Formula & System & Method & Remark & Energetically favored charge state with E$_{F}$ at the top of the valence band of monolayer WS$_{2}$ [e] & q$_{stable}$ (E$_{F}$ = E$_{CBM}$ of monolayer WS$_{2}$) [e] \\
\hline
W-on-Hf substitution near the interface between an amorphous HfO$_{2}$ overlayer and a WS$_{2}$ monolayer & 5.7 Å into the amorphous HfO2 from interface 1, at a site bonded to 6 O & HISS & one site in one model; shallow levels aren't counted & 2 & 1 \\